Simulation summary

LDA gives LiBiO₂ (P4/nmm) an electron effective mass of 0.18 m0.
vdW-DF-cx predicts that CdHfF6 (R-3) has an electron effective mass of 0.57 m0.
EV93 gives Ba3SrGe2O6 (P-3m1) (remark: doubtful) an electron effective mass of 0.83 m0.
PBEsol predicts that LaTiNO₂ (I2₁2₁2₁) ((001) in-plane biaxial strain of +3%) has an electron effective mass of 0.93 m0.
r²SCAN gives Li₂MnCl₄ (I4̄) (remark: doubtful) an electron effective mass of 7.66 m0.
HSE06+D3(BJ) gives HgAlBr₄ (P1̄) an electron effective mass of 1.18 m0.
HSE06 gives Li₂CaPbCl₆ (R3) (uniaxial [0001] strain of +1.5%) an electron effective mass of 1.08 m0.
PBEsol+D3 predicts that Cd3ZnSe4 (P-43m) has an electron effective mass of 0.05 m0.
r²SCAN gives PbAg₂GeO₄ (I222) (under an applied pressure of 8 GPa) an electron effective mass of 0.71 m0.
LDA predicts that N (P1̄) (+1.5% strain along the [010] axis, no transverse cell relaxation) has an electron effective mass of 1.36 m0.
rVV10 predicts that C₂As₂F₁₂N₂Te₄ (P2₁/c) (remark: doubtful) has an electron effective mass of 1.91 m0.
r2SCAN+rVV10 gives ordered SnTe₀.₂₅S₁.₇₅ (P3m1) ((0001) in-plane biaxial strain of -1.5%) an electron effective mass of 0.43 m0.
r²SCAN predicts that ordered GeSe₀.₂₅Te₀.₇₅ (Pm) (remark: doubtful: the cells may differ in a second way, such as a distortion that only some of them made, so their differences needn't come from the stated change) has an electron effective mass of 0.15 m0.
HSE06 gives Sr₂AuP (R3m) an electron effective mass of 0.39 m0.
SCAN predicts that Ba3Sb2P (P-62m) has an electron effective mass of 0.18 m0.
PBEsol predicts that CsAlS₂ (C2/c) has an electron effective mass of 0.32 m0.
HSE06 gives Mg₂RuH₆ (Fm3̄m) (under an applied pressure of 6 GPa) an electron effective mass of 0.69 m0.
r2SCAN+D3(BJ) predicts that GaAl3P2Sb2 (Amm2) (-1% uniaxial strain along [001]) has an electron effective mass of 0.20 m0.
HSE06 predicts that Au₂Ga₂S₃Te (C2) has an electron effective mass of 0.17 m0.
r2SCAN+rVV10 gives NaPb4Ta3O12 (Im-3m) an electron effective mass of 0.28 m0.
r2SCAN+D4 gives CsBe₄As₃ (P4/mmm) an electron effective mass of 0.36 m0.
HLE16 gives Na4Li4HfZrO8 (P-1) (remark: doubtful) an electron effective mass of 1.77 m0.
rVV10 gives CCl₂F₃I (Cmce) (uniaxial [001] strain of +1.2%) (remark: doubtful) an electron effective mass of 3.18 m0.
SCAN+rVV10 gives ordered Mg₀.₅Hg₀.₅S (P3m1) an electron effective mass of 0.14 m0.
HISS gives C6FI2N3O6 (C2) (remark: doubtful) an electron effective mass of 7.30 m0.
GLLB-SC gives ordered In₀.₇₅Ga₀.₂₅P (Amm2) ((001) in-plane biaxial strain of +0.75%) an electron effective mass of 0.09 m0.
r2SCAN+D3(BJ) gives CH₃F₂NOS (P1̄) (under an applied pressure of 1 GPa) an electron effective mass of 1.08 m0.
r²SCAN predicts that InGa3Al2N6 (R3) has an electron effective mass of 0.21 m0.
PBEsol predicts that Ti2RuNiBi2 (I-42d) (+0.8% biaxial strain in the (001) plane) has an electron effective mass of 0.93 m0.
rMS-RPBEl gives Na₂CdMnCl₆ (R3) an electron effective mass of 0.48 m0.
LDA predicts that C10H10Br2CdN6O2 (P-1) (remark: doubtful) has an electron effective mass of 4.26 m0.
PBEsol gives Mg₃Ga₂O₆ (R3m) (using the Mg₃In₂O₆ cell parameters) an electron effective mass of 0.24 m0.